First-principles data

| Formula | Case | Functional | Hirshfeld partial charge on palladium [e] | Pd Hirshfeld spin population |
|---|---|---|---|---|
| gaseous PdCpH⁺ | doublet, rearranged, cation of: (cyclopentadienyl)hydridopalladium | ωB97X-D3(BJ) | 0.69 | 0.65 |